Crystal; Space group; System; Functional; Remark; Surface formation energy [J m-2]
Y₂H₃F; No. 224; (221) face; DFT (r2SCAN); -; 0.83
Y₈Pt₈O₂₇; No. 8; (111̄) face; DFT (r2SCAN); may be polar; 1.69
TiSnO₃; No. 163; (0001) face; DFT (r2SCAN); -; 0.03
Bi₈Zr₃Ti₅O₂₈; No. 1; (100) face; DFT (r2SCAN); -; 0.85
RuN3F2; C2/m; (001) surface; r2SCAN+rVV10; -; 0.06
BiRh₂AsTe₂; No. 4; (010) face; r2SCAN+rVV10; -; 1.00
Na₂YSbO; No. 123; (001) face; DFT (r2SCAN); -; 0.65
Si₂TeS₃; No. 14; (211̄) face; r2SCAN+rVV10; -; 0.52
Ag₂NiO₃; No. 8; (100) face, non-spin-polarized; DFT (r2SCAN); may be polar; 0.60
Sb₂O(SO₄)₂; No. 5; (201) face; DFT-PBEsol; -; 0.20
TaGeSi; No. 107; (105) face; DFT (r2SCAN); -; 1.84
cesium lithium tungstate (CsLiWO₄); No. 82; (001) face; DFT (r2SCAN); perhaps lowered by a distortion; 0.36
Rb₂TlP₇; No. 1; (121) face; r2SCAN+rVV10; -; 0.26
TiVC₂; No. 59; (102) face; DFT (r2SCAN); -; 1.48
B₂P₂H₇F₃; No. 1; (110) face; r2SCAN+rVV10; -; 0.11
Er₄Pt₃Ga; No. 25; (110) face; DFT (r2SCAN); -; 1.22